First-principles data

DFT-r2SCAN gives strontium magnesium germanide (SrMg2Ge2) in I4/mmm a modulus of elasticity in shear of 37.9 GPa, a Young's modulus E of 91.1 GPa, a Poisson ratio of 0.20, a mass density of 4.00 g/cm^3, a bulk modulus under hydrostatic loading of 51.0 GPa and an elastic anisotropy index Aᵁ of 0.15.
r2SCAN+rVV10 shifted to the HSE06 gap gives cadmium beryllium telluride (Cd4BeTe5) in I-4 a refractive index perpendicular to the c axis at 589 nm of 3.06 and a RI at 589 nm (along c) of 3.08.
DFT-r2SCAN predicts that hafnium zirconium silicide (HfZrSi) in Ima2 has a n(Hf 5d) per atom summed over filled states of 3.1, a mean energy of the filled hafnium 5d states measured from the Fermi level of -1.58 eV, a n(Zr 4d) per atom summed over filled states of 3.1, a mean energy of the filled zirconium 4d states measured from the Fermi level of -1.55 eV, a n(Si 3p) per atom summed over filled states of 3.0 and a mean energy of the filled silicon 3p states measured from the Fermi level of -3.08 eV.
r2SCAN+U predicts that Cr4O24P6Zn3 in P-1 has an average volume of zinc atoms by Bader partitioning of 9.7 Å³, an average volume of chromium atoms by Bader partitioning of 7.7 Å³, an average volume of phosphorus atoms by Bader partitioning of 2.7 Å³ and an average volume of oxygen atoms by Bader partitioning of 13.3 Å³.
DFT-r2SCAN predicts that intermetallic ZrPd6Pt in P4/mmm has an average volume of zirconium atoms by Bader partitioning of 12.2 Å³, an average volume of palladium atoms by Bader partitioning of 15.7 Å³ and an average volume of platinum atoms by Bader partitioning of 17.5 Å³.
DFT-r2SCAN predicts that Ti3Fe4P4 in Immm has a mass density of 6.09 g/cm^3.
r2SCAN+rVV10 gives Na2SrGeI6 in R3 an energy above hull (E_hull) of 48 meV atom⁻¹, an E_coh per atom of 2.92 eV atom⁻¹, a mass density of 4.19 g/cm^3 and a formation enthalpy with spin-orbit coupling of -1.201 eV atom⁻¹.
r2SCAN+rVV10 gives ordered Rb0.4Na0.6I in C2/m a calculated energy band gap of 4.12 eV.
DFT-r2SCAN predicts that V6Sn2C in P-62m has a n(V 3d) per atom summed over filled states of 4.0, a mean energy of the filled vanadium 3d states measured from the Fermi level of -1.95 eV, a n(Sn 5s) per atom summed over filled states of 1.4, a mean energy of the filled tin 5s states measured from the Fermi level of -8.54 eV, a n(Sn 5p) per atom summed over filled states of 3.1 and a mean energy of the filled tin 5p states measured from the Fermi level of -3.65 eV.
DFT-r2SCAN gives intermetallic HfZrBi in P4/nmm an unsigned quadrupole coupling constant (QCC) of Zr of 31.8 MHz, a highest zero-field quadrupole resonance frequency of the Zr nuclei of 9.54 MHz, an electric field gradient (EFG) Vzz at bismuth nuclei of -2.61 ×10²¹ V/m², an EFG asymmetry (Bi) of 0.01, an unsigned quadrupole coupling constant (QCC) of Bi of 26.6 MHz and a highest zero-field quadrupole resonance frequency of the Bi nuclei of 4.43 MHz.
DFT-r2SCAN gives Pd8In2S in P4/mmm an absorption cross section per unit volume of a small sphere in water from 400 to 700 nm of 18 μm²/μm³ and an absorption cross section per unit volume of a small sphere in water from 700 to 1350 nm of 3.6 μm²/μm³.
r2SCAN+rVV10 predicts that SrBi2SnS6 in R3 has a calculated change in the smallest direct energy gap per unit volumetric strain of -1.13 eV and a bulk modulus under hydrostatic loading of 58.4 GPa.